First-principles data

With r2SCAN+rVV10, we obtain for tetragonal P42/nmc ZrO2 with Y and Ta substituting 12.5% and 12.5% of the cations, respectively (unstressed, disorder represented by a single Zr24Y4Ta4O64 quasirandom cell) a mean Z* of Y of 4.04 e, a mean Z* of Zr of 5.45 e, a mean Z* of Ta of 6.04 e and a mean Z* of O of -2.67 e.

With transition-state theory on rev-vdW-DF2//r2SCAN+rVV10, we obtain for the reaction Si-H* + SiMe3(NMe2) → Si-NMe2* + SiHMe3 (SiMe3(NMe2) = (dimethylamino)trimethylsilane) on (101) face of α-cristobalite (SiO2) bearing 4.9 silicon–hydrogen bonds per square nanometer (lateral cell area 1.63 nm², under 10 Pa of gas) (remark: this method missed its lab check on sticking probabilities) a log10 of the site-normalised net rate (s⁻¹) at 150 °C, parallel reactions not considered of -16.9, a log10 of the site-normalised net rate (s⁻¹) at 250 °C, parallel reactions not considered of -14.3, a log10 of the site-normalised net rate (s⁻¹) at 350 °C, parallel reactions not considered of -12.4 and a log10 of the site-normalised net rate (s⁻¹) at 450 °C, parallel reactions not considered of -11.1.

With HSE06 on r2SCAN geometries, we obtain for a Ga atom (bonded to 4 O; 3.45 Å from the defect) at an O vacancy (charge 0; the missing O was bonded to 1 In, 1 Ga and 2 Zn; nearest metals In at 1.6 Å, Zn at 1.8 Å, Ga at 2.3 Å, Zn at 2.8 Å and Ga at 3.4 Å) in a-InGaZnO4 (cooling rate 270 K/ps) (remark: such values missed their lab check; a learned potential made the glass) a ⁷¹Ga quadrupolar coupling constant C_Q of 14.2 MHz.

With r2SCAN+rVV10, we obtain for intralayer interstitial Sn in free-standing monolayer SnS2 (1T phase) a ground-state charge for electron chemical potential at midgap of 1 e.